Computed values

Formula; System; Theory; Remark; Surface segregation energy from a substitutional site in bulk Rh, solute at its most stable site on either fracture surface (negative if bound) [eV]
Rh(Zr) Σ11 (113)/[1-10] symmetric tilt grain boundary, fcc Rh host with Zr at the boundary; area per solute atom of 0.84 nm²; r²SCAN; not checked against measurements; -0.52